1. Al$_{2}$In$_{3}$NSb$_{4}$ (R3m, No. 160): r2SCAN atomic volume 28.6 Å^3/atom
2. KSbTe$_{2}$ (R3m, No. 160): PBEsol atomic volume 34.7 Å^3/atom
3. OSSr$_{2}$ (R$\bar{3}$m, No. 166): r2SCAN density 4.207 g/cc, avg. NN distance r$_{NN}$ 2.748 Å, unit-cell edge length a 3.947 Å, c 19.60 Å, mean distance between the strontium site and the 6 closest atoms 2.809 Å
4. Ge$_{2}$P$_{6}$SiZn$_{3}$ (C2, No. 5): PET-MAD-S 1.6+D3(BJ) (machine-learned potential) atomic volume 19.3 Å^3/atom
5. HfIr$_{4}$Ti$_{3}$Y$_{2}$ (C222, No. 21): r2SCAN lowest zone-center optical phonon frequency (negative if imaginary) 68.49 cm^-1
6. AlHPRb (P6$_{3}$mc, No. 186), biaxially strained by -3% in the (0001) plane: rev-vdW-DF2 atomic volume 21.0 Å^3/atom
7. AgCa$_{2}$Ir$_{2}$ (Immm, No. 71): r²SCAN+SOC D(E) averaged from about 0.4 eV below to about 0.4 eV above E$_{F}$ 0.464 states/eV per atom
8. RhTi$_{2}$ (I4/mmm, No. 139): r2SCAN (remark: without LO-TO splitting) ω$_{max}$(Γ) 353 cm^-1